Computed values

r2SCAN meta-GGA run on Lu2IrAl3 (P63/mmc) finished: formation energy = -0.85 eV per atom
r2SCAN meta-GGA run on Mg2BeSe3 (Cmc21) finished: formation energy = -1.26 eV per atom
HSE06 hybrid DFT run on rhombohedral Fe₃CrO₆ (R32, no. 155) finished: formation energy = -1.90 eV per atom
r2SCAN meta-GGA run on SbBO4 (I-4) finished: formation energy = -1.74 eV per atom
r2SCAN meta-GGA run on orthorhombic CsFeSe₂ (Ima2, no. 46) finished: formation energy = -0.89 eV per atom
r2SCAN meta-GGA run on tetragonal MgNb₂N₄ (P4₁2₁2, no. 92) finished: formation energy = -1.12 eV per atom
r²SCAN+rVV10 run on Ba5In2Sn (I4/mcm) finished: formation energy = -0.57 eV per atom
r2SCAN meta-GGA run on monoclinic CaFe₃O₅ (C2/m, no. 12) finished: formation energy = -1.92 eV per atom
r2SCAN meta-GGA run on U3ZrSb5 (P63/mcm) finished: formation energy = -0.75 eV per atom
r²SCAN+U run on rhombohedral MnTcO₃ (R3, no. 146) finished: formation energy = -1.83 eV per atom
r²SCAN+rVV10 run on Sr2NBr (R-3m) finished: formation energy = -1.56 eV per atom
r2SCAN meta-GGA run on cubic CsLiSi₂ (Fd3̄m, no. 227) finished: formation energy = -0.17 eV per atom
r²SCAN+U run on tetragonal LiNi₄O₄F (P4/nmm, no. 129) finished: formation energy = -1.60 eV per atom
r2SCAN meta-GGA run on FePd5H (P3) finished: formation energy = -0.08 eV per atom
DFT (PBE) run on cubic Ir₃Sn (Pm3̄m, no. 221) finished: formation energy = 0.07 eV per atom
r²SCAN+rVV10 run on orthorhombic LuAcS₃ (Pnma, no. 62) finished: formation energy = -2.48 eV per atom
r²SCAN+rVV10 run on orthorhombic AgF₄ (Fdd2, no. 43) finished: formation energy = -0.92 eV per atom
r²SCANh run on orthorhombic CdZnS₂ (Pmc2₁, no. 26) finished: formation energy = -0.92 eV per atom
DFT (PBE) run on trigonal PbSO₄ (lead sulfate) (P3̄m1, no. 164) finished: formation energy = -1.34 eV per atom; vs observed: PbSO4 (anglesite, Pnma): formation enthalpy -919.94 kJ/mol (298 K)
r²SCAN+U+rVV10 run on triclinic K₃NaFeCl₆ (P1̄, no. 2) finished: formation energy = -1.86 eV per atom
HSE06 hybrid DFT run on hexagonal BaAgBi (P6₃/mmc, no. 194) finished: formation energy = -0.80 eV per atom
r2SCAN meta-GGA run on monoclinic KSb₂ (C2/m, no. 12) finished: formation energy = -0.40 eV per atom
r2SCAN meta-GGA run on rhombohedral Ba₂Pt₉Ag₂Hg₆ (R3̄m, no. 166), without spin polarization finished: formation energy = -0.36 eV per atom
DFT (PBE) run on tetragonal Zr₄FeNi (I422, no. 97) finished: formation energy = -0.23 eV per atom